First-principles data

compound & space group & theory & result \\
\hline
orthorhombic Fe5Si3(010) & #55 & DFT (r2SCAN) & electron work function 4.58 eV \\
orthorhombic Mn2FeBr6 & #58 & r2SCAN+rVV10 & maximum magnetic moment on an individual atom 4.44 μB; saturation magnetisation μ_0M_s 0.00 T; energy of the lowest non-ferromagnetic order relative to the ferromagnetic state -62 meV per magnetic atom \\